DFT results

Meep, on r2SCAN+rVV10 predicts that Bi2CdMg2 (#156) has a polarization extinction ratio (PER) of the wire grid at 193 nm of 7.1 dB and a WGP transmittance at 193 nm of 27 %.
Boltzmann equation in r2SCAN+U predicts that Pr2CuFeO6 (P21/c) (remark: without scattering by spins) has a ratio of maximum to minimum directional lattice thermal conductivity at 300 K from the Boltzmann transport equation with r2SCAN+U of 1.32, a lowest directional κL at 300 K (r2SCAN+U, phonon BTE) of 4.40 W m-1 K-1, an orientation-averaged phonon thermal conductivity at T = 300 K from r²SCAN+U Boltzmann transport calculations of 5.17 W m-1 K-1 and an average κ_lat (r2SCAN+U, 300 K, grain size 20 nm) of 2.38 W m-1 K-1.
DFT (r2SCAN) gives Co16Nb6Si7 (#225) a highest magnetic moment on any atom of 1.23 Bohr magnetons, a saturation magnetization of 0.00 T, a magnitude of the spin polarisation P at the Fermi energy of 0.00 % and a ferromagnetic stabilization energy relative to the lowest competing magnetic order of -19 meV per magnetic atom.
DFT (r2SCAN) predicts that ScPt2In2 (Pmmn) has a formation enthalpy of -0.9 eV/atom.
hybrid DFT (HSE06) predicts that ZnCu2GeTeS3 (#8) has a calculated min. direct gap of 1.17 eV.
r2SCAN+DMFT at 600 K with a fixed double counting predicts that tetragonal Mn2B (I4/mcm) (remark: with mostly assumed scattering) has a κe(600 K) from paramagnetic DMFT of 35.8 W m-1 K-1.
r2SCAN+rVV10 predicts that Te2O5 (101) (#4) has a specific surface energy of 0.8 J/m^2.
HSE06+D3 gives Hf3O3N2 (#63) a calculated min. direct gap of 4.77 eV, a volumetric mass density of 9.25 g/cm3 and an energy relative to competing phases of 39 meV atom⁻¹.
Boltzmann equation in r2SCAN, with Ba's mass set to 87.6 predicts that Ga2Ba3N4 (#52) (temperature: 300, mass of: Ba, mass: 87.6) has a wave-like tunneling fraction of the lattice thermal conductivity at 300 K from the Boltzmann transport equation in r2SCAN with the mass of one element altered of 21.15 %, a four-phonon contribution to the total scattering rate of heat-carrying phonons at 300 K with one element's mass modified (BTE, r2SCAN) of 5.7 %, a Λ50 at 300 K (phonon BTE, r2SCAN, mass of one element changed) of 12.8 nm, an a-axis lattice thermal conductivity κ_lat at 300 K with mass substitution on one element (r2SCAN, phonon BTE) of 2.00 W m-1 K-1, a b-axis lattice thermal conductivity at 300 K (BTE, r2SCAN) with the atomic mass of one element changed of 2.99 W m-1 K-1 and a c-axis lattice thermal conductivity at 300 K from the Boltzmann transport equation in r2SCAN with the atomic mass of one element altered of 1.71 W m-1 K-1.
DFT (r2SCAN) gives Ti5NbC3 (C2/m) a K0 of 202 GPa.
DFT (r2SCAN) predicts that AlCu3Se4 (#121) has a volumetric mass density of 5.28 g/cm3, an energy relative to competing phases of 3 meV atom⁻¹, a cohesive energy (E_coh) of 3.65 eV/atom and a D(EF) of 0.76 per eV per atom.
DFT (r2SCAN) gives SnHf3 (#139) a formation enthalpy of -0.3 eV/atom.
DD-r2SCANH with spin-orbit coupling gives MgAg2GeO4 (#7) a calculated electronic band gap of 3.1 eV.
DFT (r2SCAN) gives TiSc4N5 (#12) a K0 of 228 GPa.
r2SCAN, for the best-conducting or the mean polarisation gives MnHoGe (#62) (remark: above a zero of ε1 at 0.23 eV that is too damped to count) an energy of the first plasmon for the polarisation of highest conductivity or averaged over polarisations of 15.62 eV.
DFT (r2SCAN) gives IrBa3O6 (110) (#12) (remark: perhaps lowered by a distortion) a specific surface energy of 0.8 J/m^2.
DFT (r2SCAN) gives Fe4Er2CaGe4 (#71) a formation enthalpy of -0.5 eV/atom.
DFT-PBEsol gives Hf3Te2 (#139) an Allen–Dynes log-average phonon frequency (SOC included) of 8.3 meV, a London magnetic penetration depth of the defect-free crystal with spin-orbit coupling (SOC) of 78 nm, a ξ_clean (incl. spin-orbit coupling) of 3696 nm and a λ⟨ω²⟩ with SOC of 42 meV².
DFT (r2SCAN) predicts that AlSc3O6 (#36) has a K0 of 176 GPa.
DFT (r2SCAN) predicts that Li3Sr3Ag (Imm2) has a magnetic moment per atom of 0.0 Bohr magnetons per atom.
hybrid DFT (HSE06) gives Pb2PoTe (#166) a calculated min. direct gap of 0.89 eV and a calculated band-gap energy (incl. SOC) of 0.06 eV.
perturbation theory (r2SCAN) predicts that SrSn2O3 (Pnma) has an electronic relative permittivity εel provided to AMSET of 6.0.
DFT (r2SCAN) predicts that AgCuZnSnTe4 (I-4) has a K0 of 47 GPa.
AMSET without the carriers' screening of phonons (r2SCAN's bands fitted to HSE06's, with spin-orbit coupling) gives BiRbO2 (#15) a fraction of electron scattering due to polar phonons in the pure crystal at 600 K of 97 %, an AMSET peak σS² along the most favourable axis divided by σS² along the least favourable axis at equal n-type doping and 600 K of 1.4, an AMSET-calculated best-axis power factor (PF) at 600 K, maximized over electron concentration of 2.2 μW/(cm K²), an electron conductivity σn at 600 K (10¹⁹ electrons/cm³, AMSET) of 7 S/cm and an electron mobility at n = 10¹⁹ cm⁻³ and 600 K (AMSET) of 5 cm2/V·s.